Computed values

Compound; Case; Theory; Remark; C_Q (e²qQ/h) of ⁶⁷Zn [MHz]
InGaZnO₄ (amorphous, low density, 5.24 g/cm³); "Zn atom (bonded to 5 O; 2.75 Å from the defect) at interstitial H (charge -1; as a hydroxyl; nearest metals Zn at 2.4 Å, In at 2.7 Å, Zn at 2.8 Å, In at 2.9 Å and In at 2.9 Å)"; LAK on r²SCAN geometries; "such values missed their lab check; a learned potential made the glass; it may ionize in a larger cell; metals trap two of the electrons, and in HSE06 such forms are almost never as stable as charge +1"; 17.0